Simulation summary

When a primary N recoil in silicon nitride (Si3N4) (prototype: β-Si3N4, PKA site: on 3-fold axis, CN = 3 (Si), cell: 182 atoms, T = 0 K, PKA direction: [-0.01 0.26 -0.26 -1], angle to PKA→bonded neighbor vector: 64°, impact parameter b = 1.5 Å for N 2.4 Å ahead) is calculated with r2SCAN molecular dynamics (remark: not checked against measurements; from the kinematics of one head-on collision with a free atom), the minimum H ion energy to give the threshold recoil (for any lasting damage) is 65.5 eV, the minimum He ion energy to give the threshold recoil (for any lasting damage) is 23.7 eV, the minimum B ion energy to give the threshold recoil (for any lasting damage) is 16.7 eV, the minimum F ion energy to give the threshold recoil (for any lasting damage) is 16.8 eV, the minimum Ar ion energy to give the threshold recoil (for any lasting damage) is 21.3 eV and the minimum As ion energy to give the threshold recoil (for any lasting damage) is 30.9 eV.